Computed values

Be2 Cl8 K2 Sr1 in R-3m, No. 166 was studied in r2SCAN meta-GGA, where its per-atom electron population of the occupied K(3p) states equals 6.0, its centre of gravity of the occupied K 3p states with respect to the top of the valence band equals -11.47 eV, its per-atom electron population of the occupied Cl(3p) states equals 5.6 and its centre of gravity of the occupied Cl 3p states with respect to the top of the valence band equals -1.35 eV.
Within r2SCAN meta-GGA, Ga12 Sn1 Zn6 in R-3m, No. 166 is found to have a per-atom electron population of the occupied Zn(3d) states of 9.9, a mean energy of the filled zinc 3d states measured from the Fermi level of -7.80 eV, a per-atom electron population of the occupied Ga(4s) states of 1.3, a mean energy of the filled gallium 4s states measured from the Fermi level of -6.02 eV, a per-atom electron population of the occupied Ga(4p) states of 2.3 and a mean energy of the filled gallium 4p states measured from the Fermi level of -3.93 eV.
K₂Mg(H₂P₂O₇)₂·2H₂O in P-1, No. 2 was studied in r2SCAN meta-GGA, where its per-atom electron population of the occupied K(3p) states equals 6.0, its centre of gravity of the occupied K 3p states with respect to the top of the valence band equals -10.69 eV, its per-atom electron population of the occupied H(1s) states equals 0.4, its centre of gravity of the occupied H 1s states with respect to the top of the valence band equals -6.70 eV, its per-atom electron population of the occupied P(3p) states equals 1.1 and its centre of gravity of the occupied P 3p states with respect to the top of the valence band equals -5.07 eV.
P1 Pd8 in I4/mmm, No. 139 was studied in r2SCAN meta-GGA, where its per-atom electron population of the occupied Pd(4d) states equals 9.3, its mean energy of the filled palladium 4d states measured from the Fermi level equals -2.66 eV, its per-atom electron population of the occupied P(3p) states equals 3.3 and its mean energy of the filled phosphorus 3p states measured from the Fermi level equals -5.00 eV.
Within r2SCAN meta-GGA, Rh2 Sn1 Zr2 in P4/mbm, No. 127 is found to have a per-atom electron population of the occupied Sn(5p) states of 2.8 and a mean energy of the filled tin 5p states measured from the Fermi level of -3.25 eV.
Within r2SCAN meta-GGA, Y4Rh3Ga in Pmm2 is found to have a per-atom electron population of the occupied Y(4d) states of 1.9, a mean energy of the filled yttrium 4d states measured from the Fermi level of -2.04 eV, a per-atom electron population of the occupied Rh(4d) states of 8.5, a mean energy of the filled rhodium 4d states measured from the Fermi level of -2.22 eV, a per-atom electron population of the occupied Ga(4s) states of 1.2 and a mean energy of the filled gallium 4s states measured from the Fermi level of -6.63 eV.
Within r2SCAN meta-GGA, Ga2 La2 Ni3 in Cmcm, No. 63 is found to have a per-atom electron population of the occupied Ga(4s) states of 1.1, a mean energy of the filled gallium 4s states measured from the Fermi level of -6.56 eV, a per-atom electron population of the occupied Ga(4p) states of 2.2 and a mean energy of the filled gallium 4p states measured from the Fermi level of -2.92 eV.
Within r2SCAN meta-GGA, C1 N2 Zr6 in P-31m, No. 162 is found to have a per-atom electron population of the occupied Zr(4d) states of 2.8, a mean energy of the filled zirconium 4d states measured from the Fermi level of -2.07 eV, a per-atom electron population of the occupied C(2p) states of 3.3, a mean energy of the filled carbon 2p states measured from the Fermi level of -3.38 eV, a per-atom electron population of the occupied N(2p) states of 4.1 and a mean energy of the filled nitrogen 2p states measured from the Fermi level of -4.87 eV.